- the gas-phase reaction Ir(EtCp)(CO)2 → Ir(CO)2 + EtCp: PBE0-D3(BJ) (remark: not checked against measurements; spin-orbit coupling is treated only roughly) heat of reaction, ΔH, at 298 K 389.8 kJ mol⁻¹, entropy change on reaction at a temperature of 298 K and a pressure of 1 bar 190 J/(mol K)
- gas-phase reaction cyclo[CH(CH2CH3)CH2CH2CH2CH2CH2] → cyclo[C(CHCH3)CH2CH2CH2CH2CH2] + H2: CCSD(T)//PBE0-D3(BJ) (remark: not checked against measurements) heat of reaction, ΔH, at 298 K 116.4 kJ mol⁻¹
- gas-phase reaction Ti(CH3)2Cp2 → Ti(CH3)Cp2 + CH3: r2SCAN-D4//PBE0-D3(BJ) heat of reaction, ΔH, at 298 K 171.1 kJ mol⁻¹
- gas-phase reaction HN(CH3)2 + cyclo[CH2SiH2CH2SiH2] → CH3N(CH3)SiH2CH2SiH2CH3, second reactant: a molecular model of a carbosilane ring of two Si; surface modeled: a low-k organosilicate: PBE0-D3(BJ)//ωB97X-D3(BJ) (remark: not checked against measurements) reaction enthalpy ΔH_r (298 K) -131.2 kJ mol⁻¹
- gas-phase reaction InMe2(NHiPr) → InHMe2 + HN=CMe2: PBE0-D3(BJ) (remark: not checked against measurements) ΔrH(298 K) 101.5 kJ mol⁻¹, reaction entropy at a temperature of 298 K and a pressure of 1 bar 172 J/(mol K)
- gas-phase reaction Zr(nBu)(NMe2)3 → ZrH(NMe2)3 + C4H8, C4H8: 1-butene: CCSD(T)//PBE0-D3(BJ) (remark: not checked against measurements) ΔrH(298 K) 108.4 kJ mol⁻¹
- the gas-phase reaction BiH2(NHtBu) → BiH2(NH2) + Me2C=CH2: CCSD(T)//PBE0-D3(BJ) (remark: not checked against measurements) ΔrH(298 K) 66.1 kJ mol⁻¹
- the gas-phase reaction CH3N(CH3)CHCH2 → CH3NCHCH2 + CH3: r2SCAN+rVV10//PBE0-D3(BJ) heat of reaction, ΔH, at 298 K 253.8 kJ mol⁻¹
- exchange reaction SnCl4(g) + BH3(g) → SnHCl3(g) + BH2Cl(g): ωB97M-V//ωB97X-D3(BJ) (remark: not checked against measurements) reaction enthalpy ΔH_r (298 K) -31.3 kJ mol⁻¹, molar Gibbs energy change on reaction at 100 °C and a pressure of 1 bar -41.4 kJ mol⁻¹, molar Gibbs energy change on reaction at 200 °C and a pressure of 1 bar -44.3 kJ mol⁻¹, molar Gibbs energy change on reaction at 300 °C and a pressure of 1 bar -47.2 kJ mol⁻¹, molar Gibbs energy change on reaction at 400 °C and a pressure of 1 bar -50.1 kJ mol⁻¹
- gas-phase reaction SeH(NH2) → Se + NH3: ωB97M(2)//PBE0-D3(BJ) (remark: not checked against measurements) ΔrH(298 K) 104.9 kJ mol⁻¹
- gas-phase reaction BH2OH → BHOH + H: rev-vdW-DF2//PBE0-D3(BJ) (remark: not checked against measurements) heat of reaction, ΔH, at 298 K 426.7 kJ mol⁻¹
- exchange reaction Al(CH3)3(g) + AlH3(g) → AlH(CH3)2(g) + AlH2(CH3)(g): PW6B95-D3(BJ)//ωB97X-D3(BJ) (remark: not checked against measurements) reaction enthalpy ΔH_r (298 K) -1.1 kJ mol⁻¹
- oxidative addition Rh(CH2CHCH2)(CO)2(g) + HI(g) → RhH(CH2CHCH2)I(CO)2(g): ωB97M-V//ωB97X-D3(BJ) (remark: this method missed its lab check on transition metals' reaction enthalpies; the path may end in a higher isomer of the product) reaction enthalpy ΔH_r (298 K) -63.6 kJ mol⁻¹, molar Gibbs energy change on reaction at 100 °C and a pressure of 1 bar -4.4 kJ mol⁻¹, molar Gibbs energy change on reaction at 200 °C and a pressure of 1 bar 11.7 kJ mol⁻¹, molar Gibbs energy change on reaction at 300 °C and a pressure of 1 bar 27.7 kJ mol⁻¹, molar Gibbs energy change on reaction at 400 °C and a pressure of 1 bar 43.7 kJ mol⁻¹
- the gas-phase reaction Ru(Me-amd)2 + H2O → Ru(OH)(Me-amd) + HMe-amd, Me-amd: N,N'-dimethylacetamidinato: PBE0-D3(BJ) (remark: not checked against measurements) ΔrH(298 K) 127.7 kJ mol⁻¹, reaction entropy at a temperature of 298 K and a pressure of 1 bar 45 J/(mol K)
- gas-phase reaction InH2(tBu) → InH + isobutane: ωB97M-V//PBE0-D3(BJ) (remark: not checked against measurements) ΔrH(298 K) -35.9 kJ mol⁻¹, reaction Gibbs free energy at 298 K and 1 bar -71 kJ mol⁻¹, reaction Gibbs free energy at 500 K and 1 bar -95 kJ mol⁻¹, reaction Gibbs free energy at 700 K and 1 bar -118 kJ mol⁻¹
- gas-phase reaction Al(CH3CH(CH2)CH3)Cl2 → Al(CH3)Cl2 + CH3CHCH2: optB88-vdW//PBE0-D3(BJ) (remark: not checked against measurements) heat of reaction, ΔH, at 298 K 72.6 kJ mol⁻¹